crystal & case & method & remark & result \\
\hline
gaseous Ir(C5Me5)(cod) & name: (1,5-cyclooctadiene)(pentamethylcyclopentadienyl)iridium & binary-encounter-Bethe (BEB) theory on G0W0 levels//ωB97X-D3(BJ) & not checked against measurements & peak electron-impact TICS 58.9 Å²; electron energy at the peak of the ionisation cross section 69 eV \\
hydroxylated monoclinic HfO2(001) surface bearing 7.6 bridging OH per nm² & reaction O-H* + (O)2GaMe* → (O)3Ga* + CH4 (later ligand exchange; following O-H* + GaMe3 → O-GaMe2* + CH4 and then O-H* + O-GaMe2* → (O)2GaMe* + CH4; the grafted Ga is bonded to three O of the surface), simulation cell of area 1.06 nm² & r2SCAN+rVV10 & not checked against measurements; may be largely strain & reaction energy to the separated products 1.75 eV; surface reaction energy before desorption of the gaseous product 1.53 eV; energy required to desorb the gaseous product 0.23 eV \\
amorphous multicomponent oxide with In, Ga and Zn cations in a mole ratio of 2:1:3 & O atom (bonded to 4 Zn; 2.89 Å from the defect) at an O vacancy holding two H (charge 0; as two H on metals; the missing O was bonded to 1 Ga and 3 Zn; nearest metals Zn at 1.9 Å, Zn at 2.0 Å, Zn at 2.5 Å, Ga at 3.2 Å and Zn at 3.3 Å) & r2SCAN & not checked against measurements; a learned potential made the glass; with the core hole its sign may differ & O 1s XPS binding energy shift (initial-state approximation) referenced to the mean of all O sites in the defect-free film 0.13 eV; O 1s binding energy shift in the initial-state approximation, relative to the same atom without the defect 0.03 eV \\
amorphous SiO2 on an amorphous InGaZnO4 substrate (structural model 2) & In atom (bonded to 5 O at 2.07 to 2.48 Å and 1 N at 2.12 Å; bonded to the added N; 0.3 Å into the amorphous InGaZnO4 from the interface) at an O vacancy with added N (charge +1; 1.6 Å into the amorphous SiO2 from the interface) in a stack & PBEsol ΔSCF on HSE06 geometries & atoms' shifts narrowly missed their lab check; one small model of the interface & ΔBE(In 3d) vs. the interior mean of defect-free amorphous InGaZnO4 0.42 eV; In 3d ΔBE (initial-state part, ref. mean BE inside a-InGaZnO4 without the defect) 0.26 eV; final-state relaxation component of the indium 3d photoemission shift from the average line inside the amorphous InGaZnO4 before the defect is introduced 0.16 eV \\
the gas-phase protolysis Mo(NH2)3Cl2 + NH3 → Mo(NH2)4Cl + HCl & - & PW6B95-D3(BJ)//ωB97X-D3(BJ) & the same calculation in ωB97M-V missed its lab check on transition metals' reaction enthalpies & heat of reaction ΔH at 298 K 80.2 kJ/mol \\
Ag(111) + 6.9 S/nm² (adsorbed on the bare surface) & cell area 0.86 nm² & r2SCAN+rVV10 & a rebuilt layer, which a real surface needn't reach; from a provisional projection & mean ICOHP in the starting surface of the silver–silver back bonds that remain intact, surface Ag subsequently bonded to 1 added S -0.60 eV; ICOHP_avg,after of retained Ag–Ag back bonds for surface Ag coordinated by 1 added S -0.57 eV \\
aqueous conversion of [BiBr(H2O)7]²⁺ (dodecahedral, singlet) to [BiBr(H2O)5]²⁺ (pentagonal pyramidal, singlet) & H₂O(l) used to balance the equation & r2SCAN-D4/SMD//B3LYP-D4 with no outer waters & not checked against measurements & standard Gibbs energy change (ΔG°, 25 °C) 15.2 kJ/mol \\
MgZnO2 (Pmc2₁) with 3.12% Cl substitution for O (1.3×10²¹ cm⁻³) & ordered alloy, periodic array of neutral dopants, site beside 2 Mg and 2 Zn, at the undoped r2SCAN lattice, site symmetry m, no spin-orbit coupling & TASK on r2SCAN geometries & the same calculation in HSE06 missed its lab check; another form is close in energy, and other methods may prefer it & calculated change in Eg with doping (host-like valence edge to host-like conduction edge) -0.014 eV \\